{"compound": "AlB2-type hafnium diboride", "space_group": "P6/mmm, #191", "system": "shear strain of +4.5% between the [1-100] and [11-20] directions", "method": "LDA", "N(E) within ~0.2 eV of EF [states/eV per atom]": 0.095, "energy difference ΔE with respect to the unstrained lattice [meV per atom]": 17.37, "σ_shear [GPa]": 13.01}
{"compound": "B2 TiRu", "space_group": "Pm-3m", "method": "PBE+rVV10L", "N(E) within ~0.2 eV of EF [states/eV per atom]": 0.271, "average Fermi velocity [10⁵ m/s]": 6.419, "orientationally averaged unscreened plasma frequency [eV]": 4.768, "mean ρ0 × λ over crystal directions [10⁻¹⁶ Ω m²]": 15.36}